Computed values

## O vacancy with 2 F atoms added near the interface between orthorhombic Hf0.5Zr0.5O2(100) and amorphous SiO2, d_int = 5.7 Å (in a-SiO2, from interface #1)
HSE06 results
remark: one site in one model
net spin moment (charge state 0): 0.00 μB

## O_i near the a-HfO2/a-Al2O3 interface, at a depth of 5.5 Å in amorphous Al2O3 from interface 1, bonded to 1 Al + 1 O for q = +1 and to 3 Al for q = -2
HSE06 results
remark: one site in one model
net spin moment (charge state +1): 1 μB
length of the O atom's shortest bond, to O (charge state +1): 1.320 Å
intrinsic atomic orbital (IAO) charge of the O atom (charge state +1): -0.18 e
largest Hirshfeld spin of one atom, on O (charge state +1): 0.48 μB

## an N dangling bond (backed by three Ga) with added F near the interface of Si3N4 on the polar faces of GaN, 1.1 Å into the GaN from interface 2, the N face, (000-1), of GaN against Si3N4
HSE06 results
remark: one site in one model; the passivant doesn't stay bonded at the defect; the defect moves or rebonds away from this site; its depth differs with its charge
net spin moment (charge state -1): 1 μB
length of the F atom's shortest bond, to Si (charge state -1): 1.675 Å
intrinsic atomic orbital (IAO) charge of the F atom (charge state -1): -0.57 e
largest Hirshfeld spin of one atom, on N (charge state -1): 0.76 μB

## V_O + 2F defect close to the interface of Al2O3 on In0.5Ga0.5As(001) with cation termination, 0.1 Å inside In0.5Ga0.5As from interface 1, the cation-terminated top In0.5Ga0.5As (001) surface capped by Al2O3
HSE06 results
remark: one site in one model
net spin moment (charge state -2): 0.00 μB